Calculated properties

formula	symmetry	case	experiment	functional	remark	highest-frequency Γ mode without LO–TO splitting [cm-1]
fluorite-type niobium dihydride	Fm$\bar{3}$m, no. 225	+2.4% strain applied along the [001] axis	-	r²SCAN	without LO-TO splitting	1282
ScAgSe2	P-3m1	-	-	GGA-PBEsol	without LO-TO splitting	260
NiAgCu2	P4/mmm	-	-	r²SCAN	without LO-TO splitting	240
tetragonal palladium(II) oxide	P4$_2$/mmc, no. 131	at a pressure of 15 GPa	PdO (P42/mmc) at ambient pressure: highest zone-centre phonon = 651 cm⁻¹ (B1g, highest of Raman-active modes only, Raman scattering)	PET-OMAD-S (machine-learned potential)	without LO-TO splitting	680